DFT results

formula, case, theory, remark, result
polar orthorhombic (space group No. 29) ZrO₂ co-substituted with La (6.25% of cation sites) and Al (6.25% of cation sites) plus compensating O-site vacancies (3.12% of O sites), "relaxed lattice parameters and positions (zero stress), one Zr₂₈La₂Al₂O₆₂ SQS, no configurational averaging", HSE06 on r²SCAN+rVV10 geometries, not checked against measurements; the polar phase is strongly distorted, calculated bandgap (counting any defect levels) 5.20 eV
a bilayer of α-In2Se3-type Ga2S3 (fourfold side down) in AbBcA CbBaC stacking, "sites lettered from the bottom, anions in capitals", HSE06 on r²SCAN+rVV10 geometries, not checked against measurements, calculated bandgap 1.09 eV
layered hexagonal (held flat) Al0.83Sc0.17N with compensating vacancies on 4.17% of the cation sites and compensating vacancies on 4.17% of the N sites, "relaxed lattice parameters and positions (zero stress), one Al₃₈Sc₈N₄₆ SQS, no configurational averaging", r2SCAN, the same calculation in HSE06 missed its lab check, calculated bandgap (counting any defect levels) 1.54 eV
polar orthorhombic (Pca21) Hf₀.₅Zr₀.₅O₂ with Al on 6.25% of the cation sites and compensating vacancies on 1.56% of the O sites, "film constrained in plane to the (111) net of the polar phase, biaxially strained by +3%, own lowest-energy orientation, alloy modeled by one Hf₁₅Zr₁₅Al₂O₆₃ SQS", HSE06 on r²SCAN+rVV10 geometries, not checked against measurements; the best-oriented polar phase is strongly distorted, calculated bandgap (counting any defect levels) 5.18 eV
tetragonal (P42/nmc) ZrO2 with Y on 6.25% of the cation sites and Ta on 6.25% of the cation sites, "clamped to the polar phase's (001) plane at -2% biaxial strain, in its own lowest orientation, one quasi-random Zr28Y2Ta2O64 cell", PBEsol, not checked against measurements, calculated bandgap (counting any defect levels) 3.81 eV
wurtzite GaN with Be on 25% of the cation sites and Si on 25% of the cation sites, "stress-free, one quasi-random Ga24Be12Si12N48 cell", PBEsol, the same calculation in HSE06 missed its lab check, calculated bandgap (counting any defect levels) 2.63 eV
"Gd-substituted AlN in the layered hexagonal phase, kept flat, with Gd at 41.7% cation-site occupancy", "relaxed lattice parameters and positions (zero stress), one Al₂₈Gd₂₀N₄₈ SQS, no configurational averaging", LDA, the same calculation in HSE06 missed its lab check; 4f levels left out, calculated bandgap (counting any defect levels) 1.02 eV
polar orthorhombic (Pca21) Hf0.5Zr0.5O2 with Mn on 6.25% of the cation sites and compensating vacancies on 3.12% of the O sites, "stress-free, one quasi-random Hf15Zr15Mn2O62 cell, uniform polarization reversal with the polar and spacer layers swapping roles", HSE06 on r²SCAN+rVV10 geometries, -, calculated bandgap (at the transition state) 3.89 eV